First-principles data

| compound | case | method | remark | result |
|---|---|---|---|---|
| clean (0001) facet of Ru | reaction C4H11OSi* → CH2* + C3H9OSi* at a full inhibitor layer of methoxytrimethylsilane (bound by SiMe3(OMe) → SiC4H11O* + ½ H2; 2.5 per nm²), 1.57 nm² cell | rev-vdW-DF2//r2SCAN+rVV10 | r2SCAN+rVV10 missed its lab check on layers' densities and losses; some of the layer's molecules broke further as it was packed; the products may lie far above their lowest places | ΔEr (products adsorbed on the surface) -0.47 eV |
| H/4H-SiC(0001) (one H on every first-layer Si) | reaction Ru(PhEt)(Et-chd) → Ru(PhEt)* + Et-chd (Ru(PhEt)(Et-chd) = (1-ethyl-1,4-cyclohexadiene)(ethylbenzene)ruthenium), 0.98 nm² cell | optB88-vdW//r2SCAN+rVV10 | not checked against measurements; on the hexagonally stacked one of this polytype's two terraces | ΔE, separated reactants → adsorbed products -0.06 eV; net reaction energy with reactants and products at infinite separation 0.59 eV; reaction energy for desorption of the gaseous product 0.66 eV |
| pristine (110) surface of NiAl | reaction MoF6 → MoF5* + F*, 0.92 nm² cell | r2SCAN+rVV10 | not checked against measurements; other bonds change too | energy of the adsorbed products relative to the separated reactants, with surface annealing -3.77 eV |
| clean (111) facet of Cu | reaction HfCp(NMe2)3 → Hf(C5H5)(NMe2)2* + NMe2* (HfCp(NMe2)3 = (cyclopentadienyl)tris(dimethylamido)hafnium) at a full inhibitor layer of butanoic acid (bound by nPrCOOH → C4H7O2* + ½ H2; 6.1 per nm²), less one molecule per cell,, 1.48 nm² cell | r2SCAN+rVV10 | not checked against measurements; a surface atom is drawn up, over an unknown barrier | ΔE, separated reactants → adsorbed products 2.79 eV |
| bare amorphous Al2O3 surface | reaction Ru(tmm)(CO)3 → Ru(tmm)(CO)2* + CO (Ru(tmm)(CO)3 = tricarbonyl(trimethylenemethane)ruthenium) at a full inhibitor layer of aniline (bound by aniline → C6H6N* + H*; 2.7 per nm²), 1.11 nm² cell | optB88-vdW//r2SCAN+rVV10 | not checked against measurements; one patch of a glass that a learned potential made | ΔE, separated reactants → adsorbed products 1.39 eV; net reaction energy with reactants and products at infinite separation 1.21 eV |
| non-crystalline RuO2 skin on Ru(0001) carrying 3.8 OH groups per nm² (native oxide of ruthenium, modelled) | reaction [C2H3O2]* + Ru(EtCp)2 → EtCp* + [C2H3O2]Ru(EtCp)* (Ru(EtCp)2 = bis(ethylcyclopentadienyl)ruthenium) at a full inhibitor layer of acetic acid (bound by AcOH + OH* → C2H3O2* + H2O; 3.8 per nm²), less one molecule per cell,, 1.57 nm² cell | r2SCAN+rVV10 | not checked against measurements; a product has no bond to the surface, and might desorb; one patch of a glass that a learned potential made; the reference layer relaxed to a lower form | ΔE, separated reactants → adsorbed products 1.25 eV |
| hydroxylated hexagonal La2O3(0001) (10.0 OH/nm²) | reaction [C6H6N]* + Ru(EtCp)2 → EtCp* + [C6H6N]Ru(EtCp) (Ru(EtCp)2 = bis(ethylcyclopentadienyl)ruthenium) at a full inhibitor layer of aniline (bound by aniline + OH* → C6H6N* + H2O; 3.3 per nm²), less one molecule per cell,, 1.20 nm² cell | optB88-vdW//r2SCAN+rVV10 | not checked against measurements; the slab has a lower form; the surface has many forms, and lower ones may exist | net reaction energy with reactants and products at infinite separation 2.60 eV |
| Si(100)-2×1:Cl, with a single Cl on every dimer atom | reaction Hf(MeCp)2Me(OMe) → HfC13H17O(Cl)* + CH3* (in which the surface's Si-Cl bond parts, with what it took from the surface in brackets; Hf(MeCp)2Me(OMe) = methoxo(methyl)bis(methylcyclopentadienyl)hafnium), 1.18 nm² cell | HSE06-D3(BJ)//r2SCAN+rVV10 | not checked against measurements; a product has no bond to the surface, and might desorb | ΔE, separated reactants → adsorbed products -1.90 eV |
| clean (110) facet of Mo | reaction C6H5* + H2 → C6H6 + H* at a full inhibitor layer of C6H6 (bound by C6H6 → C6H5* + ½ H2; 2.6 per nm²), 1.54 nm² cell | rev-vdW-DF2//r2SCAN+rVV10 | r2SCAN+rVV10 missed its lab check on layers' densities and losses | ΔE, separated reactants → adsorbed products -1.01 eV; net reaction energy with reactants and products at infinite separation 1.01 eV; reaction energy between isolated reactants and isolated products, surface annealed 0.89 eV; reaction energy for desorption of the gaseous product 2.02 eV |
| α-cristobalite SiO2(101) with 4.9 NH2 per nm² | reaction N-H* + Ru(tmm)(CO)3 → N-Ru(CO)3(tmm·H)* (Ru(tmm)(CO)3 = tricarbonyl(trimethylenemethane)ruthenium), 1.63 nm² cell | rev-vdW-DF2//r2SCAN+rVV10 | not checked against measurements; the slab has a lower form; the surface is metastable, as it has a lower form | ΔE, separated reactants → adsorbed products -0.08 eV |
| amorphous MoO3 with 4.1 OH per nm² (a model of molybdenum's native oxide) | reaction O-H* + MoCl5 → O-MoCl4* + HCl at a full inhibitor layer of (dimethylamino)trimethylsilane (bound by SiMe3(NMe2) + H* → SiC3H9* + C2H7N; 2.7 per nm²), less one molecule per cell,, 1.46 nm² cell | r2SCAN+rVV10 | not checked against measurements; one patch of a glass that a learned potential made | net reaction energy with reactants and products at infinite separation 0.10 eV |
| bare Co(0001) | reaction CoCp(CO)2 → Co(C5H5)(CO)* + CO* (CoCp(CO)2 = dicarbonyl(cyclopentadienyl)cobalt) at a full inhibitor layer of (dimethylamino)trimethylsilane (bound by SiMe3(NMe2) → SiC5H14N* + ½ H2; 2.0 per nm²), 1.47 nm² cell | rev-vdW-DF2//r2SCAN+rVV10 | not checked against measurements | ΔE, separated reactants → adsorbed products -1.62 eV |
| amorphous WO3 with 4.1 OH/nm² (model of the native oxide on W) | reaction C4H10O3P* + H2 → BuPO3H2 + H* at a full inhibitor layer of butylphosphonic acid (bound by BuPO3H2 + OH* → PC4H10O3* + H2O; 1.4 per nm²), 1.46 nm² cell | r2SCAN+rVV10 | this method missed its lab check on layers' densities and losses; one patch of a glass that a learned potential made | ΔE, separated reactants → adsorbed products 1.25 eV |
| OH-terminated amorphous HfO2 (6.7 OH nm⁻²) | reaction [C6H6O3P]* + HfCl4 → Cl* + [C6H6O3P]HfCl3* at a full inhibitor layer of phenylphosphonic acid (bound by PhPO3H2 + OH* → PC6H5O3* + H* + H2O; 3.3 per nm²), 1.19 nm² cell | HSE06-D3(BJ)//r2SCAN+rVV10 | not checked against measurements; in the adsorbed product the ligand only bridges to the surface; one patch of a glass that a learned potential made | ΔE, separated reactants → adsorbed products -1.44 eV |
| bare TiN(100) | reaction 2 C2H5S* → C4H10S* + S* at a full inhibitor layer of ethanethiol (bound by EtSH → C2H5S* + ½ H2; 5.0 per nm²), 1.78 nm² cell | r2SCAN+rVV10 | this method missed its lab check on layers' densities and losses; other bonds change too; the products may lie far above their lowest places | ΔEr (products adsorbed on the surface) 0.15 eV |
| dimerized (100) face of Si0.5Ge0.5 (2×1 reconstruction, every dimer atom singly H-terminated) | reaction Ge-H* + MoOCl4 → Ge-MoOCl3* + HCl, 1.22 nm² cell | r2SCAN+rVV10 | not checked against measurements; one random arrangement of the alloy | ΔE, separated reactants → adsorbed products -0.59 eV; net reaction energy with reactants and products at infinite separation -0.34 eV; reaction energy for desorption of the gaseous product 0.25 eV |